Within transition-state theory on HSE06-D3(BJ)//r2SCAN+rVV10, the etch step (*O)3Si(OH) + HF(g) + HF(g) → (*O)3SiF + HF(g) + H2O(g) (HF replacing OH, with a second HF as the proton's relay) on amorphous SiO₂ surface bearing 4.1 OH per square nanometre (reactant-state bonds at one Si centre: r(Si–O) = 1.60/1.63/1.64/1.64 Å, cell area = 1.45 nm²) (remark: r2SCAN+rVV10 missed its lab check on barriers; one patch of a glass that a learned potential made; one site of one small amorphous model; the products lie above the transition state; the surface is metastable, as it has a lower form) is found to have a log10 of the rate constant (s⁻¹) from the adsorbed state at 25 °C of -1.6, a log10 of the rate constant (s⁻¹) from the adsorbed state at 250 °C of 3.8 and a log10 of the rate constant (s⁻¹) from the adsorbed state at 600 °C of 6.7.
The reaction SiH2I2(g) → SiH2I* + I* (dissociative adsorption) at two neighbouring rebonded atoms at a step's foot (bare Si and bare Si) on otherwise H-terminated Si(001)-(2×1) with rebonded SB steps (in-plane supercell area 4.73 nm²) was studied in transition-state theory on r2SCAN+rVV10 (remark: this method missed its lab check on barriers), where its log10 of the rate constant in s⁻¹ from the adsorbed state at 800 °C equals 11.9 and its log10 of the rate constant in s⁻¹ from the adsorbed state at 1000 °C equals 12.0.